DFT results

1. MgPd5 (#123): r2SCAN meta-GGA energy of formation -0.33 eV per atom
2. PrAgAl3 (#107): r2SCAN meta-GGA volume 20.6 Å³ per atom
3. ScPtIn (#189): r2SCAN meta-GGA net moment 0.00 μB per atom
4. 10 µm thick 3C-GaN layer doped at 2 × 10¹⁵ cm⁻³: VASP (mBJ) breakdown voltage 1630 V